Rh$_3$Ge$_7$ (Im-3m, #229) was studied in r2SCAN meta-GGA, where its formation energy per atom equals -0.3 eV atom⁻¹. Zr$_3$Ti$_3$Cr$_6$Ge$_5$Si (P-62m, #189) was studied in r2SCAN meta-GGA, where its formation energy per atom equals -0.5 eV atom⁻¹. PtHfIrO$_6$ (Pmn2$_1$, #31) was studied in r2SCAN meta-GGA, where its formation energy per atom equals -1.8 eV atom⁻¹. Within r2SCAN meta-GGA, MoNi$_4$P (Pmma, #51) is found to have a formation energy per atom of -0.2 eV atom⁻¹. MgV3O9 (C2/c) was studied in r2SCAN meta-GGA, where its formation energy per atom equals -2.4 eV atom⁻¹. Within r²SCAN+U, Lu$_2$NiO$_4$ (P2$_1$/c, #14) is found to have a formation energy per atom of -3.1 eV atom⁻¹. Within r2SCAN meta-GGA, In9B (P-31m) is found to have a formation energy per atom of 0.2 eV atom⁻¹. Within r²SCAN+U+rVV10, Nb2VO7 (C2) is found to have a formation energy per atom of -2.8 eV atom⁻¹. CrAg (P4/mmm, #123) (spin-paired calculation) was studied in r2SCAN meta-GGA, where its formation energy per atom equals 1.0 eV atom⁻¹. Li$_2$TlBi (P6$_3$/mmc, #194) was studied in r²SCAN+rVV10, where its formation energy per atom equals -0.4 eV atom⁻¹. Within r2SCAN meta-GGA, Ba2Sr5Ta4V2O21 (R32) is found to have a formation energy per atom of -3.2 eV atom⁻¹. Within r2SCAN meta-GGA, LaVMn$_2$ (P4/nmm, #129) is found to have a formation energy per atom of 0.0 eV atom⁻¹. Ra$_2$SiO$_4$ (P-3m1, #164) was studied in r2SCAN meta-GGA, where its formation energy per atom equals -3.1 eV atom⁻¹. KVH$_3$ (Pm-3m, #221) was studied in r²SCAN+rVV10, where its formation energy per atom equals -0.3 eV atom⁻¹. Au2MoO6Ru (Pm, No. 6) was studied in r2SCAN meta-GGA, where its formation energy per atom equals -1.1 eV atom⁻¹. Pr2Cd3Sb4 (Cmcm) was studied in r²SCAN+rVV10, where its formation energy per atom equals -0.7 eV atom⁻¹.